Computed values

ferroelectric orthorhombic HfO2, Sr incorporated on the Hf sublattice, charge -1, spin 1/2, about C1 symmetry, nucleus: Hf with 7 O at 2.01 to 2.32 Å, 2.08 Å from the atom with the most spin by PBEsol on HSE06 geometries (remark: this charge is never the stable one; the electron may be partly the host's own; the isotropic part lacks core polarization) => isotropic ¹⁷⁷Hf hyperfine coupling a -16.9 MHz, axial ¹⁷⁷Hf hyperfine coupling b (A∥ = a + 2b) -0.73 MHz
HfZrO4 [Pc], Al on Zr's site next to Ta on Hf's site, polar orthorhombic phase, Hf and Zr in alternate (001) planes, charge -1, spin 1/2, about C1 symmetry, nucleus: Hf with 7 O at 2.09 to 2.32 Å, 3.42 Å from the atom with the most spin by DD-PBE0 on HSE06 geometries (remark: hardly checked against measurements for such a metal; the isotropic part lacks core polarization) => isotropic ¹⁷⁷Hf hyperfine coupling a 10.4 MHz, axial ¹⁷⁷Hf hyperfine coupling b (A∥ = a + 2b) -0.52 MHz